| Compound | Space group | System | Theory | Conduction-band deformation potential [eV] |
|---|---|---|---|---|
| Th3P4 | I-43d | temperature: 600, bands: hse06, carriers: electrons, doping: 19 | strained cells' levels (r2SCAN, without spin-orbit coupling) | 4.5 |
| rhombohedral Bi₃PbLi₃Te₇ | No. 146 | temperature: 600, bands: hse06, carriers: electrons, doping: 19 | strained cells' levels (r2SCAN, without spin-orbit coupling) | 1.1 |